DFT results

1. α-cristobalite SiO2(101) with 4.9 single silanols per nm², surface O atom (bonded to H and Si, and to Hf of the adsorbate; level with the adsorbate-free surface's top heavy atom) beside the adsorbed product of the step O-HfCl3* + N2H4 → O-HfCl2(NHNH2)* + HCl (earlier: HfCl4 binds at O-H and loses Cl as HCl), coverage 0.61 per nm²: r2SCAN on r2SCAN+rVV10 geometries (remark: the product may have lower forms) Bader charge of O (ground state) -1.47 e, Bader charge of O (with the core hole, counting its charge) -0.90 e